DFT results

According to r2SCAN, Ta at the coincidence-site interface formed by Mo(110) and wurtzite-type AlN(000-1) with N termination (lowest-energy site, one solute atom per 0.84 nm², 6:5 surface unit cell match, twist angle 19.5°, AlN strain 1.4% and -0.6%) (remark: an idealized interface, with no sites tried inside the AlN) has a closest Ta-N separation at the solute atom of 2.30 Å, a closest Ta-Mo separation at the solute atom of 2.72 Å, a closest Ta-Al separation at the solute atom of 2.77 Å, a net atomic charge of the Ta solute (Bader) of 0.92 e, a local magnetic moment of the Ta solute from Hirshfeld analysis of 0.00 μB and a volume of the Voronoi polyhedron around the Ta solute of 14.9 Å3.